Computed values

Q: What does MACE-MPA-0 (machine-learned potential) give for Fe3CoNi8 (P2/m)?
A: The heat of formation is -0.08 eV/atom.

Task: estimate the PW91 result for an atomically thin sheet of H<sub>2</sub>MnO<sub>2</sub> (isotropic in-plane strain of +1%).
Answer: lowest q = 0 optical phonon frequency ν<sub>opt</sub> (minus sign if imaginary) 213.7 cm^-1